DFT results

At the r2SCAN on r2SCAN+rVV10 geometries level, a slab model of the monoclinic ZrO2 (111) surface (P21/c, free-standing, 5 cation layers) (each face with 1 extra O in peroxide form per 49 Å² surface cell) (remark: not checked against measurements) shows a surface energy (mean of both faces, relative to the crystal and free O2 at 0 K) of 1.44 J/m², an energy relative to the bulk monoclinic (P21/c) phase and free O2 at 0 K of 443.5 meV per cation, an energy change from the bare film (per O added as a peroxide, taking up O2, negative if favorable) of 0.301 eV and a magnitude of the difference between its faces' vacuum levels of 0.00 eV. At the rev-vdW-DF2//r2SCAN+rVV10 level, the etch step *Au + *Br → AuBr(g) (the Au is an adatom, and takes Br from the terrace) on Br-covered Au(111) (0.9 Br atoms per nm² on the terrace) (cell area 1.16 nm²) (remark: not checked against measurements; another form of the site takes a further ligand with no barrier) shows a reaction energy (to the separated products) of 2.08 eV and a reaction energy (to the adsorbed products, before desorption) of -0.25 eV. According to HSE06 hybrid DFT, a F-on-O substitution next to interstitial H in zircon (ZrSiO4) (ground-state structure at each charge state q) (remark: the pair may not be bound; not checked against measurements) has a lowest principal value of the elastic dipole (positive if it expands the crystal) (charge +2, Fermi level at the valence band top) of -1.7 eV, a middle principal value of the elastic dipole (positive if it expands the crystal) (charge +2, Fermi level at the valence band top) of 7.1 eV and a highest principal value of the elastic dipole (positive if it expands the crystal) (charge +2, Fermi level at the valence band top) of 13.8 eV. At the ωB97X-D3(BJ) level, the post-reaction complex for the gas-phase ligand metathesis Rh(CH2CHCH2)3 + SiH2I2 → Rh(CH2CHCH2)2I + SiH2ICH2CHCH2 (singlet state) shows an entropy at 298 K and 1 bar relative to the separated reactants of -174.5 J/(mol K) and a total Hirshfeld charge on the first reactant's atoms of 0.29 e.